Simulation summary

Th3P4 (I-43d, #220) was studied in Boltzmann equation in r2SCAN, where its r2SCAN BTE coherent share of κ_lat at 600 K equals 10 %, its mean κ_lat at T = 600 K obtained by solving the phonon Boltzmann equation with r2SCAN force constants equals 2.18 W/m·K, its max-to-min anisotropy ratio of the phonon thermal conductivity at 600 K from r²SCAN BTE calculations equals 1.00, its κ_lat along the lowest-conductivity axis (T = 600 K, BTE, r²SCAN) equals 2.18 W/m·K and its mean fractional phonon linewidth at T = 600 K from r²SCAN Boltzmann transport calculations equals 2.5 %.